Simulation summary

1. Ta3IrAl2 [P6/mmm]: r²SCAN volume 16 Å3/atom